Calculated properties

* half-Heusler LiAlGe, conduction electrons: r2SCAN+SOC (remark: The undoped crystal's own electrons and holes change the coefficient by 10 μV/K or more up to 10¹⁸ per cm³ at 300 K, up to 10¹⁹ at 600 K and up to 10²⁰ at 900 K, and the second set's often at heavier doping and lower temperature too. Those values, of which some even have their sign reversed, hang on the gap, and on giving electrons and holes the same relaxation time. r2SCAN usually makes a gap too narrow. HSE06 gives these bands a gap of 0.35 eV) maximum PF/τ at 300 K 7.7 ×10¹⁰ W/(m K² s), maximum PF/τ at 600 K 21 ×10¹⁰ W/(m K² s), maximum PF/τ at 900 K 37 ×10¹⁰ W/(m K² s)
* monoclinic Na3Ca2WO6 (sodium calcium tungsten oxide) in C2/m, #12: r2SCAN+U (remark: without LO-TO splitting) highest optical phonon frequency at Γ 683 cm^-1
* hexagonal NbCrSi (niobium chromium silicide) in P-62m, #189: r2SCAN linear strain along a (%) per 1% increase in volume 0.33, Δc/c0 in percent at a ΔV/V0 of 1% 0.34
* tetragonal As4 Cd2 Si1 Sn1 in I-4, #82, at T = 300 K: r2SCAN+rVV10 lattice thermal conductivity 6.0 W m-1 K-1, lattice contribution to thermal conductivity in the isotopically pure limit 6.1 W m-1 K-1, lattice contribution to the thermal conductivity with 100 nm grains 2.5 W m-1 K-1, phonon thermal diffusivity 4.0 mm²/s, volumetric heat capacity at constant volume 1.50 MJ/(m³ K), anharmonic phonon line width in % of frequency (heat-capacity-weighted average) 1.3
* triclinic Ga2 S3 Se1 Zn1 in P1, #1, conduction electrons: r2SCAN+SOC Seebeck coefficient at 600 K and a carrier concentration of 1e+18 cm⁻³ -398 uV/K, Seebeck coefficient at 600 K and a carrier concentration of 1e+19 cm⁻³ -209 uV/K, Seebeck coefficient at 600 K and a carrier concentration of 1e+20 cm⁻³ -79 uV/K
* GdBiO3 in R-3: r2SCAN 1D u_rms(Gd) at 298 K 0.080 Å, 1D u_rms(Bi) at 298 K 0.088 Å, 1D u_rms(O) at 298 K 0.104 Å
* tetragonal Cl4 H2 Rb1 Tl1 in I422, #97: r2SCAN+rVV10 heat of formation -1.22 eV per atom
* Er(SeO3)F in P21/c: r2SCAN 1D u_rms(Er) at 0 K 0.031 Å, 1D u_rms(Se) at 0 K 0.036 Å, 1D u_rms(O) at 0 K 0.060 Å, 1D u_rms(F) at 0 K 0.061 Å